DFT results

Crystal	Space group	System	Method	Remark	Defect formation enthalpy with the Fermi energy at midgap [eV]
m-ZrO2	-	O monovacancy, site 4e at 0.43 0.17 0.66, in the growth that favours it most	r2SCAN with HSE06 band edges	further charges may be stable	-1.32
KNaLaNbO5	P4/nmm	Ba on K's site, in the growth that favours it most	r2SCAN with HSE06 band edges	further charges may be stable	-1.06
Mg2GeO4	Imma	interstitial O, in the growth that favours it most	r2SCAN with HSE06 band edges	-	3.20
tellurantimony (Sb2Te3)	-	Cr interstitial, in the growth that favours it most	r2SCAN+rVV10 with HSE06 band edges	further charges may be stable	1.42
cubic Mg3As2	Ia-3	Mg monovacancy, in the growth that favours it most	r2SCAN with HSE06 band edges	-	1.84
Ba2ZnBi2	Ibam	interstitial Ba, in the growth that favours it most	r2SCAN+rVV10 with HSE06 band edges	-	2.89
Zn2TaN3	Cmc21	H interstitial, in the growth that favours it most	r2SCAN with HSE06 band edges	-	1.00
NaRhZrO4	Imma	Rh on Zr's site, in the growth that favours it most	r2SCAN with HSE06 band edges	further charges may be stable; Its formation energy is below zero at every Fermi level, so either the crystal takes up this defect in bulk, or a competing phase that would limit it isn't listed	-0.58
Ba2(BO3)Br	P-3m1	Br monovacancy, in the growth that favours it most	r2SCAN with HSE06 band edges	-	-0.34
CdBe2Se3	Fdd2	Al substituting for Be, site 8a at 0 0 0.5, in the growth that favours it most	r2SCAN with HSE06 band edges	-	0.11
Na3AsS3	P213	Ge substituting for As, in the growth that favours it most	r2SCAN with HSE06 band edges	-	0.90
MgSn2O3	Pnma	In substituting for Sn, site 4c at 0.27 0.25 0.5, in the growth that favours it most	r2SCAN with HSE06 band edges	further charges may be stable	0.41